Simulation summary

compound  system  theory  remark  nuclear quadrupole coupling constant C_Q of ¹⁷O [MHz]  EFG tensor asymmetry
amorphous InGaZnO4 of low density (4.75 g/cm³)  O atom (bonded to 1 In and 2 Zn at 1.85 to 2.07 Å), defect-free, quenched sample 3  r2SCAN  such values missed their lab check; a learned potential made the glass  4.87  0.54